Pd_5 adsorbed on pristine rutile TiO$_{2}$(110), lowest total energy among the structures sampled, no cluster-surface reaction by r²SCAN+rVV10 (remark: this method missed its lab check; depends on the slab's thickness) → energy gain per atom on clustering of isolated adatoms (positive if clustering is favorable) 1.04 eV, energy cost of splitting off one atom as an isolated adatom 1.78 eV, E$_{b}$ = (E$_{slab}$ + n E$_{atom}$ − E$_{cluster}$/slab)/n 3.04 eV, dissociation energy into adsorbed 3-atom and 2-atom clusters 2.46 eV
a 3-atom In cluster on bare GaAs(110), lowest form found, unreacted with the surface by rev-vdW-DF2 (remark: the same calculation in r2SCAN+rVV10 missed its lab check; the flat form isn't level) → energy gain per atom on clustering of isolated adatoms (positive if clustering is favorable) 0.20 eV, energy cost of splitting off one atom as an isolated adatom 0.28 eV, E$_{b}$ = (E$_{slab}$ + n E$_{atom}$ − E$_{cluster}$/slab)/n 2.11 eV
a 5-atom Fe cluster on β-Si3N4(10-10) with 4.5 NH2 and 4.5 NH per nm², lowest form found, unreacted with the surface by rev-vdW-DF2 (remark: the same calculation in r2SCAN+rVV10 missed its lab check; may include a change of the surface itself; rests on an intact structure that is metastable against reacting with the surface; a cluster changed between flat and heaped in this method; the flat form isn't level) → energy gain per atom on clustering of isolated adatoms (positive if clustering is favorable) 1.94 eV, dissociation energy into adsorbed 3-atom and 2-atom clusters 3.64 eV
6-atom Fe cluster supported on α-cristobalite SiO$_{2}$(101) with a single-silanol density of 4.9 nm⁻², lowest total energy among the structures sampled, no cluster-surface reaction by PBEsol (remark: the same calculation in r2SCAN+rVV10 missed its lab check; may include a change of the surface itself; rests on an intact structure that is metastable against reacting with the surface) → energy gain per atom on clustering of isolated adatoms (positive if clustering is favorable) 2.49 eV, energy cost of splitting off one atom as an isolated adatom 3.36 eV, formation energy per atom relative to the bulk metal 2.40 eV, E$_{b}$ = (E$_{slab}$ + n E$_{atom}$ − E$_{cluster}$/slab)/n 3.25 eV, dissociation energy into adsorbed 4-atom and 2-atom clusters 3.95 eV, dissociation energy into adsorbed 3-atom and 3-atom clusters 4.95 eV
adsorbed Nb cluster of size n = 2 on Mo(110), lowest total energy among the structures sampled, no cluster-surface reaction by PBEsol (remark: the same calculation in r2SCAN+rVV10 missed its lab check) → energy gain per atom on clustering of isolated adatoms (positive if clustering is favorable) 0.31 eV, energy cost of splitting off one atom as an isolated adatom 0.62 eV, formation energy per atom relative to the bulk metal 0.55 eV